Calculated properties

CaNi5 [P6/mmm, hexagonal] was studied in r²SCAN, where its lattice constant a equals 4.884 Å and its lattice constant c equals 3.888 Å. When it is measured, a = 4.95, c = 3.94 Å (D2d).